With transition-state theory on r2SCAN+rVV10, we obtain for the reaction O-H* + AlEt3 → O-AlEt2* + C2H6 (AlEt3 = triethylaluminium) on amorphous SiO2 with 4.1 OH/nm² (1.45 nm² cell, gas at 10 Pa) (remark: this method missed its lab check on sticking probabilities; one patch of a glass that a learned potential made; the slab has a lower form) a Arrhenius activation energy of the reaction from the adsorbed state (250 °C) of 0.16 eV, a log10 of the prefactor of the reaction from the adsorbed state in s⁻¹ (250 °C) of 13.3, a log10 of the rate constant of the reaction from the adsorbed state in s⁻¹ (250 °C) of 11.8, a log10 of the reverse rate constant in s⁻¹ (250 °C) of -6.1 and a log10 of the reaction probability per collision (250 °C) of 0.0.

Calculations on the reaction N-H* + SiMe2(C2H4CF3)(NMe2) → N-SiMe2(C2H4CF3)* + HNMe2 (SiMe2(C2H4CF3)(NMe2) = (dimethylamino)dimethyl(3,3,3-trifluoropropyl)silane) on amorphous Si3N4 with 4.3 NH2 and 4.3 NH per nm² (1.16 nm² cell, gas at 10 Pa) with transition-state theory on optB88-vdW//r2SCAN+rVV10 (remark: r2SCAN+rVV10 missed its lab check on sticking probabilities; its edge-sharing tetrahedra may be unusually reactive; one patch of a glass that a learned potential made; the slab has a lower form) yield a Arrhenius activation energy of the reaction from the adsorbed state (250 °C) of 1.37 eV, a log10 of the rate constant of the reaction from the adsorbed state in s⁻¹ (250 °C) of -2.2, a log10 of the reverse rate constant in s⁻¹ (250 °C) of -3.1 and a log10 of the reaction probability per collision (250 °C) of -11.8.